HfTi3Si8 (space group C222) was studied in GGA-PBE, where its electronic density of states near the Fermi level (within about 0.4 eV) equals 0.354 states/eV per atom.
Pt10GaAlP2 (space group Pmmm) (+1.5% uniaxial strain along [100]) was studied in WC, where its electronic density of states near the Fermi level (within about 0.4 eV) equals 0.203 states/eV per atom.
rhombohedral antimony (space group R-3m, No. 166) was studied in GGA-PBEsol (remark: doubtful), where its electronic density of states near the Fermi level (within about 0.4 eV) equals 0.167 states/eV per atom.
CuAu-type PtNi was studied in GGA-PBE, where its electronic density of states near the Fermi level (within about 0.4 eV) equals 1.706 states/eV per atom.
Pt5Pd3Si8 (space group Pm, No. 6) (uniaxial [001] strain of -1%) was studied in GGA-PBEsol, where its electronic density of states near the Fermi level (within about 0.4 eV) equals 0.249 states/eV per atom, its energy relative to the unstrained structure equals 0.760 meV atom⁻¹ and its uniaxial stress σ (positive in tension) equals -1.801 GPa.
Within r2SCAN+rVV10, ReMo3O12 (space group Pm, No. 6) is found to have an electronic density of states near the Fermi level (within about 0.4 eV) of 0.094 states/eV per atom.
Nb2TiWO8 (space group Cm) was studied in r²SCAN, where its electronic density of states near the Fermi level (within about 0.4 eV) equals 0.329 states/eV per atom.
HfZrTi2Si8 (space group Amm2, No. 38) (biaxially strained by +2% in the (001) plane) was studied in SCAN, where its electronic density of states near the Fermi level (within about 0.4 eV) equals 0.269 states/eV per atom.
Within rSCAN, Ti2Pt2GeSi (space group Pmn21, No. 31) (uniaxial [010] strain of +1%) (remark: doubtful: the average over energy may be far from the value at the Fermi level itself, and can even change the other way) is found to have an electronic density of states near the Fermi level (within about 0.4 eV) of 0.388 states/eV per atom.
Within GGA-PBEsol, Sc3Co2Ge3 (space group Cmcm, No. 63) (biaxially strained by +1% in the (001) plane) is found to have an electronic density of states near the Fermi level (within about 0.4 eV) of 0.678 states/eV per atom, an energy relative to the unstrained structure of 2.098 meV atom⁻¹ and an average in-plane stress (tensile positive) of 2.197 GPa.
CoNi4Si10 (space group I4/mmm, No. 139) (biaxially strained by +1% in the (001) plane) was studied in GGA-PBE, where its electronic density of states near the Fermi level (within about 0.4 eV) equals 0.252 states/eV per atom and its energy relative to the unstrained structure equals 1.044 meV atom⁻¹.
Within GGA-PBEsol, TiTaSi4 (space group C2/m, No. 12) (biaxially strained by +1% in the (001) plane) is found to have an electronic density of states near the Fermi level (within about 0.4 eV) of 0.415 states/eV per atom, an energy relative to the unstrained structure of 2.015 meV atom⁻¹ and an average in-plane stress (tensile positive) of 2.309 GPa.
Within GGA-PBEsol, VSnS4 (space group Imma) is found to have an electronic density of states near the Fermi level (within about 0.4 eV) of 0.487 states/eV per atom, a spin polarisation near the Fermi level of 32.70 % and a maximum site-projected spin moment of 0.753 Bohr magnetons.
Co3Ni2Si10 (space group Immm, No. 71) (+2% biaxial strain in (001), no Poisson relaxation) was studied in GGA-PBEsol, where its electronic density of states near the Fermi level (within about 0.4 eV) equals 0.233 states/eV per atom, its energy relative to the unstrained structure equals 12.37 meV atom⁻¹ and its average in-plane stress (tensile positive) equals 7.824 GPa.
WMo7N8 (space group Cm) (at 6 GPa) was studied in GGA-PBE, where its electronic density of states near the Fermi level (within about 0.4 eV) equals 0.400 states/eV per atom.
Within GGA-PBEsol, LiMg2Mn3O8 (space group R3m, No. 160) (biaxially strained by -3.6% in the (0001) plane) is found to have an electronic density of states near the Fermi level (within about 0.4 eV) of 0.180 states/eV per atom, a maximum site-projected spin moment of 2.454 Bohr magnetons, an energy relative to the unstrained structure of 28.14 meV atom⁻¹ and an average in-plane stress (tensile positive) of -12.92 GPa.
tellurium (space group Pm-3m, No. 221) (optimized from Pm-3m input geometry) was studied in rev-vdW-DF2, where its electronic density of states near the Fermi level (within about 0.4 eV) equals 0.597 states/eV per atom.
Within GGA-PBEsol, Zr2Ti2Ge3Si5 (space group C2, No. 5) is found to have an electronic density of states near the Fermi level (within about 0.4 eV) of 0.348 states/eV per atom.
Co4NiSi10 (space group C2/m, No. 12) (uniaxial [010] strain of -3.6%) was studied in GGA-PBEsol, where its electronic density of states near the Fermi level (within about 0.4 eV) equals 0.287 states/eV per atom.
Within GGA-PBE, Ta3WO8 (space group P2/m, No. 10) is found to have an electronic density of states near the Fermi level (within about 0.4 eV) of 0.374 states/eV per atom.
Within PBE+D3(BJ), Mo3ReS5Se3 (space group P3m1, No. 156) (biaxially strained by +0.8% in the (0001) plane) is found to have an electronic density of states near the Fermi level (within about 0.4 eV) of 0.244 states/eV per atom, a spin polarisation near the Fermi level of 17.21 %, a maximum site-projected spin moment of 0.403 Bohr magnetons, an energy relative to the unstrained structure of 1.249 meV atom⁻¹ and an average in-plane stress (tensile positive) of 1.599 GPa.
Within RPBE, HfZrC2 (space group P4/mmm, No. 123) is found to have an electronic density of states near the Fermi level (within about 0.4 eV) of 0.150 states/eV per atom.
Zr2CN (space group R-3m) was studied in GGA-PBE, where its electronic density of states near the Fermi level (within about 0.4 eV) equals 0.257 states/eV per atom and its energy relative to the ordered P3m1 structure equals -13.20 meV atom⁻¹.
Within GGA-PBE, Sc5PtSb3 (space group P63/mcm, No. 193) (with the lattice vectors of Sc5NiSb3) is found to have an electronic density of states near the Fermi level (within about 0.4 eV) of 0.912 states/eV per atom.
Within GGA-PBEsol, Co2Ni3Si10 (space group I4/mmm) is found to have an electronic density of states near the Fermi level (within about 0.4 eV) of 0.178 states/eV per atom.
PbSiGe2 (space group P3m1, No. 156) (biaxially strained by +1.6% in the (0001) plane) was studied in GGA-PBEsol, where its electronic density of states near the Fermi level (within about 0.4 eV) equals 0.167 states/eV per atom, its energy relative to the unstrained structure equals 4.590 meV atom⁻¹ and its average in-plane stress (tensile positive) equals 1.692 GPa.
Hf3CN2 (space group C2/m, No. 12) was studied in AM05, where its electronic density of states near the Fermi level (within about 0.4 eV) equals 0.258 states/eV per atom.
Fe2Co6NiSi3 (space group I4/mmm, No. 139) was studied in r²SCAN, where its electronic density of states near the Fermi level (within about 0.4 eV) equals 0.425 states/eV per atom, its spin polarisation near the Fermi level equals -23.91 % and its maximum site-projected spin moment equals 3.004 Bohr magnetons.
Cu3TaAs2I2 (space group Imm2, No. 44) was studied in GGA-PBE, where its electronic density of states near the Fermi level (within about 0.4 eV) equals 0.457 states/eV per atom.
Ba2FeNbO6 (space group P4/mmm) (spins ferromagnetic) was studied in GGA-PBEsol, where its electronic density of states near the Fermi level (within about 0.4 eV) equals 0.212 states/eV per atom, its spin polarisation near the Fermi level equals -36.31 % and its maximum site-projected spin moment equals 3.251 Bohr magnetons.
NiAuAg6In4 (space group Cm, No. 8) (biaxially strained by +2% in the (010) plane) was studied in rev-vdW-DF2, where its electronic density of states near the Fermi level (within about 0.4 eV) equals 0.364 states/eV per atom.
Within r2SCAN+rVV10, Ca3Ga8 (space group Immm, No. 71) is found to have an electronic density of states near the Fermi level (within about 0.4 eV) of 0.309 states/eV per atom.